Calculations on LaSi$_2$TaO$_8$ (I$\bar{4}$m2, tetragonal) with GGA-PBEsol yield a calculated smallest direct gap of 3.163 eV.